Calculated properties

gaseous Ru(acac)(CO), name: (acetylacetonato)(carbonyl)ruthenium by B2GP-PLYP-D3(BJ)//ωB97X-D3(BJ) (remark: not checked against measurements) -> VIE 7.64 eV, adiabatic ionization energy 7.22 eV, vertical EA 1.05 eV
gaseous BiPh, name: phenylbismuth by ωB97M-V//ωB97X-D3(BJ) (remark: not checked against measurements) -> VIE 7.29 eV, adiabatic ionization energy 7.26 eV, vertical EA 1.25 eV, AEA 1.36 eV, VDE of the anion 1.34 eV
gaseous SiH(OH), name: hydrido(hydroxo)silicon by B2GP-PLYP-D3(BJ)//ωB97X-D3(BJ) (remark: not checked against measurements) -> VIE 8.97 eV, adiabatic ionization energy 8.59 eV, vertical EA 0.14 eV, AEA 0.28 eV, VDE of the anion 0.35 eV
gaseous SiH2=NH, name: silanimine by PBE0-D3(BJ)//ωB97X-D3(BJ) -> VIE 9.80 eV, adiabatic ionization energy 9.05 eV